Simulation summary

Within r2SCAN+rVV10, Cs3Sb2Br3Cl6 (P-3m1) is found to have an effective mass of holes in the a–b plane of 1.3 m_0 and a m_h* along c of 0.52 m_0.
Within r²SCAN, Ga3ZnRh4 (R-3m) is found to have a bulk modulus K of 211 GPa.
Within r²SCAN, Ru3W (Pmmn) is found to have an average Bader charge of W of 0.86 e and an average Bader charge of Ru of -0.29 e.
Within r²SCAN, FeRh9Ir2 (P4/mmm) is found to have a number of electrons in occupied 3d states per Fe atom of 6.4, a barycentre of the filled part of the Fe 3d band referenced to the Fermi energy of -3.66 eV, a number of electrons in occupied 4d states per Rh atom of 8.2, a barycentre of the filled part of the Rh 4d band referenced to the Fermi energy of -3.16 eV, a number of electrons in occupied 5d states per Ir atom of 7.8 and a barycentre of the filled part of the Ir 5d band referenced to the Fermi energy of -3.60 eV.
Within r²SCAN, Pd9Zr2Ca (P4/mmm) is found to have a heat of formation of -0.77 eV/atom.
C7H3AgN2O6 (P21/c) was studied in r2SCAN+rVV10, where its shortest C–H bond length equals 1.08 Å, its shortest O–N bond length equals 1.22 Å, its shortest C–O bond length equals 1.25 Å, its first-neighbor distance r(C–C) equals 1.38 Å and its shortest Ag–O bond length equals 2.19 Å.
PrZnGa (P63/mmc) was studied in r²SCAN, where its Ga quadrupolar coupling constant C_Q (absolute value) equals 11.6 MHz and its highest NQR transition frequency for Ga equals 5.82 MHz.
Within r²SCAN, AuSrSi3 (I4mm) is found to have a density of states at the Fermi level with spin-orbit coupling of 0.23 per eV per atom.
Within r²SCAN, VCo2Ge (Fm-3m) is found to have a shortest Co–Ge bond length of 2.48 Å and a shortest Co–V bond length of 2.48 Å.
Within r²SCAN, BaScSn (P4/nmm) is found to have a number of electrons in occupied 5p states per Sn atom of 4.0 and a barycentre of the filled part of the Sn 5p band referenced to the Fermi energy of -1.71 eV.
Within r²SCAN, Nb5Mo4Pd (P4/mmm) is found to have a bare conduction-electron plasma energy E_p of 4.75 eV, a minimum principal-axis bare plasma energy ħω_p,min of 4.55 eV, an energy of the lowest-lying plasmon of 11.06 eV, a plasmonic FOM (−Re ε/Im ε) at 633 nm of 0.34, a solar absorptance of an opaque sample of 33 % and a daylight transmittance of a 10 nm film of 17 %.
Ba2Ge2Se5 (Pnma) was studied in r2SCAN+rVV10, where its bulk modulus divided by modulus of rigidity equals 1.77, its longitudinal sound velocity equals 3.17 km/s, its S-wave velocity V_S equals 1.80 km/s, its average sound velocity equals 2.00 km/s, its Debye temp. equals 193 K and its theoretical minimum κ_L equals 0.40 W m-1 K-1.
Na4CrTi3S8 (R3m) was studied in r²SCAN, where its conduction-band density-of-states effective mass equals 1.3 m_0, its effective density of states at the conduction band edge at room temperature equals 3.7e+19 cm^-3, its ΔE to next CB (same spin) equals 0.52 eV, its energy of the opposite-spin conduction band minimum above the CBM equals 0.13 eV, its hole effective mass equals 3.0 m_0 and its hole DOS effective mass equals 6.7 m_0.
Zr4EuCa3O12 (Pm) was studied in HSE, where its calculated E_g (direct) equals 1.97 eV.
Al6Ag6Sr (Immm) was studied in r²SCAN, where its density of states at the Fermi energy equals 0.24 per eV per atom.
NiLa2GeO6 (P21/c) was studied in r2SCAN+U, where its stiffness matrix element C11 equals 305 GPa, its stiffness matrix element C12 equals 121 GPa, its stiffness matrix element C13 equals 135 GPa, its stiffness matrix element C22 equals 258 GPa, its stiffness matrix element C23 equals 93.5 GPa and its stiffness matrix element C33 equals 267 GPa.
C30H22N8O2 (P-1) was studied in r2SCAN+rVV10, where its shortest H–O bond length equals 0.98 Å, its shortest C–H bond length equals 1.08 Å and its shortest C–N bond length equals 1.31 Å.
WRh2Pt4 (C2/m) was studied in r²SCAN, where its interband contribution to ε_2 at 0.5 eV equals 145, its interband contribution to ε_2 at 0.75 eV equals 100, its interband contribution to ε_2 at 1 eV equals 83, its interband contribution to ε_2 at 1.25 eV equals 67, its interband contribution to ε_2 at 1.5 eV equals 49 and its interband contribution to ε_2 at 2 eV equals 42.
Within r²SCAN, Ca8Mg2Ir (C2/m) is found to have a bare conduction-electron plasma energy E_p of 2.88 eV, a minimum principal-axis bare plasma energy ħω_p,min of 2.67 eV, an energy of the lowest-lying plasmon of 9.38 eV, a plasmonic FOM (−Re ε/Im ε) at 633 nm of 0.95, a solar absorptance of an opaque sample of 33 % and a daylight transmittance of a 10 nm film of 51 %.
Within r2SCAN+U shifted to the HSE06 gap, RhNi3Li2O8 (C2/m) is found to have a static index of refraction (electronic only) of 3.07, a high-frequency dielectric constant of 9.40, a real part of the complex refractive index at 589 nm of 2.80, a birefringence Δn at long wavelengths of 0.749, a refractive-index anisotropy at 589 nm of 1.993 and a direct absorption edge (α = 1 μm⁻¹) of 1.20 eV.
In4ScCl7 (C2/m) was studied in r2SCAN+rVV10 shifted to the HSE06 gap, where its principal refractive index at 589 nm (axis inclined 34° to c) equals 2.21, its refractive index n along [010] at λ = 589 nm equals 2.22 and its real part of the refractive index at 589 nm with the electric field 49° off the a axis equals 2.42.
Within r²SCAN, CuPdCa2N (P4/mmm) is found to have a shortest Cu–N bond length of 1.85 Å, a shortest Ca–N bond length of 2.46 Å and a shortest Ca–Pd bond length of 3.07 Å.
Within r2SCAN+rVV10, C2H20CdN6O12S2 (P-1) is found to have an energy above the hull (EAH) of 40 meV atom⁻¹, a cohesive energy per atom of 3.98 eV/atom and a ρ_calc of 2.24 g cm⁻³.
Within r²SCAN, Ti6NS2 (C2/m) is found to have a shear elastic modulus of 86.7 GPa, a Young's modulus (Y) of 222 GPa, a Poisson's ratio of 0.28, a ρ_calc of 4.97 g cm⁻³, a bulk modulus of 163 GPa and an A_U of 1.2.